Computed values

With rev-vdW-DF2, we obtain for the step in which adsorbed AlI2 and adsorbed NiCl2 react to give adsorbed AlClI2 and adsorbed NiCl on Al-terminated NiAl(100) (remark: this method puts whole depositions too far uphill; an adsorbate has partly split) a surface reaction energy ΔE, each adsorbate in its own cell of -0.03 eV.